When NiAgPd2Al2 (No. 156) is calculated with MACE-MPA-0 (machine-learned potential), the G_Hill is 36.88 GPa, the Hill Young's modulus E_H is 101.4 GPa, the C11 is 218.3 GPa, the C12 is 111.0 GPa, the C13 is 89.32 GPa and the C33 is 201.9 GPa.

We ran DFT (r2SCAN) on Mn3Fe2IrSi6 (No. 12) and found that its heat of formation is -0.3 eV/atom.

When IrTeBr (No. 156) is calculated with rev-vdW-DF2, the bulk elastic modulus is 35 GPa.

We ran DFT-PBEsol on SnSiGeO6 (No. 1) (+1.6% equibiaxial strain in (010)) and found that its calculated minimum vertical band gap is 3.029 eV.

When KTaO3 (Pm-3m) (started as Pm-3m) is calculated with DFT-PBEsol, the G_Hill is 129.0 GPa, the Hill Young's modulus E_H is 319.6 GPa, the C11 is 455.7 GPa, the C12 is 78.12 GPa and the C44 is 99.50 GPa. As measured, KTaO3 (Pm-3m) has a shear modulus of 124 GPa, a Young's modulus of 316 GPa, a C11 of 393.6 GPa, a C12 of 103 GPa (cubic, single crystal, 298 K) and a C44 of 107.1 GPa.

We ran optPBE-vdW on LaRuSbO6 (No. 149) and found that its lowest zone-centre optic mode frequency (negative when imaginary) is 118.1 cm^-1.

When Fe3CoPdMn (No. 156) (10 GPa) is calculated with DFT (r2SCAN), the lattice parameter along the a axis is 4.063 angstrom, the cell length c is 5.052 angstrom, the density is 8.918 g/cm3, the mean nearest-neighbour (NN) spacing is 2.433 angstrom, the shortest bond length from Mn to its first coordination sphere is 2.488 angstrom and the largest Mn–ligand distance in the first coordination shell is 2.995 angstrom.

We ran RPA@r2SCAN on AuCu2Li (No. 119) and found that its heat of formation is -0.2 eV/atom.

When MoNb2Si3Ge3 (No. 5) is calculated with AM05 (remark: doubtful: it includes the strain energy of another functional's geometry), the heat of formation is -0.5 eV/atom.

When SrNiBr6 (No. 148) is calculated with DFT (r2SCAN) (remark: doubtful: two programs disagree under PBEsol), the Voigt-Reuss-Hill Poisson ratio ν_VRH is 0.375, the v_L (polycrystal) is 2.840 km s⁻¹, the transverse sound velocity v_t of the polycrystalline aggregate is 1.269 km s⁻¹ and the Debye temperature from elastic wave velocities is 138.4 K.

When Cd3In (No. 221) (+0.8% equibiaxial strain in (001)) is calculated with SevenNet-l3i5 (machine-learned potential) (remark: without LO-TO splitting), the highest phonon wavenumber at q = 0 (without LO–TO splitting) is 78 cm^-1.

When RuFe3Ga4 (No. 123) is calculated with PBEsol+DMFT, the largest lasting magnetic moment of any d shell in the paramagnetic regime is 0.855 μB, the maximum equal-time d-shell moment is 1.880 μB and the QP mass enhancement is 1.877.